Mo3TiC2N2 [P3m1], neutral H in an interstitial position, 32-atom host supercell, chemical potentials taken from the elemental phases by PBEsol => defect formation enthalpy ΔHf -0.25 eV
CoTiGe [Pnma], Ga substitutional on Ge, 1/8 substitution by r²SCAN+SOC => N(E) within ~0.4 eV of EF 0.689 states/eV per atom
Sr2AuN [P21/m], (010) surface, 7.8 Å film by HISS (remark: doubtful: it includes the strain energy of another functional's geometry) => surface energy σ 0.49 J/m²
AuLaBaTe3 [Cmcm], neutral Te antisite on the Au site, 36-atom host supercell, chemical potentials taken from the elemental phases by PET-OMAD-S (machine-learned potential) => defect formation enthalpy ΔHf 1.05 eV
(001)-oriented GaLaSe2 surface [Cmcm], 8.4 Å thick layer by r2SCAN => CBM depth below vacuum 3.82 eV
paratellurite (tellurium dioxide), H substitutional on O, 1/16 substitution by r2SCAN => energy of substitution 3.48 eV
CrZrVHfN4 [Pmm2] by PBEsol (remark: doubtful: the cell and its end members may not have kept one structure) => ΔH_mix relative to Hf2ZrCrN4 (Pmmm) and V2ZrCrN4 (Pmmm) -6.874 meV per atom
SnSc8Sb5 [I-4], neutral Sn antisite on the Sb site (site 2 of 2), 28-atom host supercell, chemical potentials taken from the elemental phases by PBEsol => defect formation enthalpy ΔHf 0.57 eV
Sn3Ge4S3Te4 [Cm], neutral Ge vacancy (site 1 of 4), 42-atom host supercell, chemical potentials taken from the elemental phases by PBEsol => defect formation enthalpy ΔHf 0.49 eV
(100)-oriented ordered Mg0.2Cd0.8S surface [I-4m2], 6.2 Å thick layer by mBEEF => theoretical energy gap 2.42 eV
FrMnF3 [Pm-3m], neutral Fr vacancy, 30-atom cell by PBEsol => mean outward NN displacement Δr around the defect -0.014 Å, greatest distance moved by any host atom 0.182 Å
Hf3Ru2Ir [P4/mmm], (110) surface, 9.2 Å film by HSEsol (remark: doubtful: it includes the strain energy of another functional's geometry) => surface energy σ 2.24 J/m²
FeLaSi2 [P21/m] by r2SCAN => N(E) within ~0.4 eV of EF 0.515 states/eV per atom
SnTaTiTe6 [P1] by rVV10 => N(E) within ~0.4 eV of EF 0.505 states/eV per atom
Co5Rh3Ru2 [P3m1] by PBEsol => formation energy per atom 0.09 eV per atom
(100)-oriented Ru2BaGe2 surface [Fddd], 6.3 Å thick layer by HSE06 (remark: doubtful: it includes the strain energy of another functional's geometry) => surface energy σ 1.38 J/m²
Al3Ga3P4As2 [Cm], Ge substitutional on Ga (site 3 of 3), 1/9 substitution by r2SCAN => energy of substitution 1.79 eV
Co3Si2Ge [P-3m1] by mBEEF => N(E) within ~0.4 eV of EF 0.311 states/eV per atom, DOS spin polarization near EF -21.94 %, maximum local spin moment 0.947 μ_B
(100)-oriented GaZnNb surface [P4/nmm], 3.7 Å thick layer by optB88-vdW (remark: doubtful: it includes the strain energy of another functional's geometry) => surface energy σ 1.87 J/m²
Rb3CsTeSSe4 [Cm] by MACE-MPA-0 (machine-learned potential) => Voigt–Reuss–Hill shear modulus 6.26 GPa, Young's modulus E in the Hill approximation 16.17 GPa, maximum phonon frequency at Γ (simulation cell) 324.5 1/cm, ΔH_mix relative to Rb4TeSSe4 (Cm) and Cs4TeSSe4 (Cm) -0.034 meV per atom, ν_VRH 0.292, longitudinal wave speed cL in a polycrystal 2.383 km/s
Ga4Mn3YO12 [Im-3] by r2SCAN (remark: not the ground state) => atomic volume 9.9 Å³ per atom
(11-20)-oriented Cu3Ag5 surface [R3m], 7.0 Å thick layer by EV93 => N(E) within ~0.2 eV of EF 0.263 states/eV per atom
(100)-oriented Ag2MgSiS4 surface [I-42m], 11.0 Å thick layer by HSEsol => theoretical min. direct gap 2.713 eV
In2CoZr6 [P-62m] by PBEsol+DMFT => largest lasting magnetic moment of any d shell in the paramagnetic regime 0.092 μ_B, maximum equal-time d-shell moment 1.454 μ_B, quasiparticle mass enhancement 1.024